Calculations on a (100)-oriented surface of Ir8Cu (No. 139) (12.1 Å slab) with BEEF-vdW yield a density of states within about 0.2 eV of the Fermi level of 1.404 states/eV per atom.
Calculations on a (101)-oriented surface of Fe3Pt2Pd (No. 123) (10.4 Å slab) with r2SCAN yield a density of states within about 0.2 eV of the Fermi level of 0.666 states/eV per atom, a spin polarisation near the Fermi level of -50.72 % and a largest spin moment on one atom of 3.257 μB.
With r²SCAN+D4, we obtain for Cu3Si2 (No. 166) a density of states within about 0.2 eV of the Fermi level of 0.233 states/eV per atom.
Calculations on a (001)-oriented surface of WIr2Al8 (No. 71) (16.5 Å slab) with HSEsol+SOC yield a density of states within about 0.2 eV of the Fermi level of 0.247 states/eV per atom.
Calculations on a (110)-oriented surface of Sc4RhGa3 (No. 123) (4.7 Å slab) with PBEsol yield a density of states within about 0.2 eV of the Fermi level of 1.065 states/eV per atom.
Calculations on a (10-10)-oriented surface of ScCoGe (No. 189) (22.0 Å slab) with PBEsol yield a density of states within about 0.2 eV of the Fermi level of 0.719 states/eV per atom.
With PBEsol, we obtain for a (100)-oriented surface of MgMnPd6 (No. 107) (3.9 Å slab) a density of states within about 0.2 eV of the Fermi level of 0.780 states/eV per atom, a spin polarisation near the Fermi level of 13.46 % and a largest spin moment on one atom of 4.019 μB.
Calculations on a (110)-oriented surface of RuRhPt2Al4 (No. 99) (8.7 Å slab) with r2SCAN yield a density of states within about 0.2 eV of the Fermi level of 0.309 states/eV per atom.
Calculations on a (100)-oriented film of Ta4WC5 (~14 Å slab cut parallel to {211} of the cubic parent structure, with V occupying the outermost Ta sites) with HSE06 yield a density of states within about 0.2 eV of the Fermi level of 0.230 states/eV per atom, a spin polarisation near the Fermi level of 8.16 % and a largest spin moment on one atom of 1.089 μB.
Calculations on the (100) surface of Ni5Al3 (Pbam) (7.4 Å film) with r2SCAN yield a density of states within about 0.2 eV of the Fermi level of 0.569 states/eV per atom.
Calculations on CaMg3Zn (P21/m) with LDA yield a density of states within about 0.2 eV of the Fermi level of 0.522 states/eV per atom.
With r2SCAN, we obtain for a (10-11)-oriented surface of Co2Ag (No. 164) (4.5 Å slab) a density of states within about 0.2 eV of the Fermi level of 0.663 states/eV per atom, a spin polarisation near the Fermi level of -60.58 % and a largest spin moment on one atom of 2.071 μB.
Calculations on a (110)-oriented film of TiTa2Ru4Al (about 9 Å thick, with gallium in place of the outermost aluminum) with LDA yield a density of states within about 0.2 eV of the Fermi level of 0.554 states/eV per atom.
Calculations on the (11-20) surface of HfZr2NbN4 (R-3m) (8.0 Å film) with TM yield a density of states within about 0.2 eV of the Fermi level of 0.585 states/eV per atom.
Calculations on a (001)-oriented surface of Ba2CuO4 (No. 139) (6.4 Å slab) with r²SCAN+D3(BJ)-ATM yield a density of states within about 0.2 eV of the Fermi level of 0.657 states/eV per atom.
Calculations on Mg3RhGa2 (No. 71) with HISS yield a density of states within about 0.2 eV of the Fermi level of 0.335 states/eV per atom.